First-principles data

Within r2SCAN+rVV10, CrSbSe₃ (chromium antimony triselenide) (Pnma, orthorhombic) (temperature: 600 K) is found to have a lattice contribution to the thermal conductivity along a within one grain of size 100 nm of 0.58 W/m-K, a b-axis κ_ph within one 100 nm crystallite of 1.8 W/m-K and a c-axis κ_ph within one 100 nm crystallite of 0.40 W/m-K.
Within r2SCAN with spin–orbit coupling, CB electrons in ordered AgInTe₁.₅S₀.₅ (C2, monoclinic) (remark: The undoped crystal's own electrons and holes change the coefficient by 10 μV/K or more up to 10¹⁸ per cm³ at 900 K, and the second set's often at heavier doping and lower temperature too. Those values hang on the gap, and on giving electrons and holes the same relaxation time. r2SCAN usually makes a gap too narrow. HSE06 gives these bands a gap of 0.94 eV) is found to have a Seebeck coefficient (1e+18 cm⁻³ doping, 300 K) of -185 μV/K and a Seebeck coefficient (1e+19 cm⁻³ doping, 300 K) of -61 μV/K.
Be1 Te4 Zn3 (P4̄3m, cubic) was studied in r2SCAN+rVV10, where its mean force-constant self-term for Zn equals 93 N/m, its mean force-constant self-term for Be equals 88 N/m and its mean force-constant self-term for Te equals 131 N/m.
CuMgO2 (I41/amd) (at 300 K) was studied in r2SCAN, where its median mean free path of heat-carrying phonons equals 61 nm, its thermal-conductivity-weighted median phonon group velocity equals 3.6 km s⁻¹ and its median heat-carrier lifetime equals 16 ps.
Within r2SCAN, SrCaZnP2 (Cmc21) is found to have an RMS atomic displacement (Sr, a axis, 298 K) of 0.092 angstrom, an RMS atomic displacement (Sr, b axis, 298 K) of 0.093 angstrom, an rms displacement of Sr along c at 298 K of 0.125 angstrom, an RMS atomic displacement (Ca, a axis, 298 K) of 0.089 angstrom, an RMS atomic displacement (Ca, b axis, 298 K) of 0.103 angstrom and an rms displacement of Ca along c at 298 K of 0.085 angstrom.
Within HSE06, CB electrons in monoclinic terbium oxyhydroxide is found to have a peak thermoelectric power factor per relaxation time at 300 K of 2.8 ×10¹⁰ W/(m K² s), a peak thermoelectric power factor per relaxation time at 600 K of 8.0 ×10¹⁰ W/(m K² s) and a peak thermoelectric power factor per relaxation time at 900 K of 22 ×10¹⁰ W/(m K² s).
Ca1 Mg2 Mo1 N4 (Pmn2₁, orthorhombic) was studied in r2SCAN, where its most intense Raman peak equals 883 1/cm, its % of total integrated Raman intensity in the dominant peak equals 39, its absolute Raman efficiency of the dominant peak equals 350 ×10⁻⁹ per cm per sr, its total Raman scattering efficiency equals 890 ×10⁻⁹ per cm per sr and its directionally averaged high-frequency permittivity equals 4.93.
Within r2SCAN with spin–orbit coupling, NaCl-type gallium nitride (remark: The undoped crystal's own electrons and holes change the coefficient by 10 μV/K or more up to 10¹⁸ per cm³ at 900 K, and the second set's often at heavier doping and lower temperature too. Those values hang on the gap, and on giving electrons and holes the same relaxation time. r2SCAN usually makes a gap too narrow. HSE06 gives these bands a gap of 1.90 eV) is found to have an intrinsic carrier density at 900 K of 1.8e+17 cm⁻³.